| crystal | theory | remark | 0 K thermochemical threshold energy [eV] |
|---|---|---|---|
| gas-phase dissociative ionization e⁻ + PCl2(NHtBu) → PCl(NHtBu) + Cl⁺ + 2 e⁻ | CCSD(T)//ωB97X-D3(BJ) | not checked against measurements | 16.35 |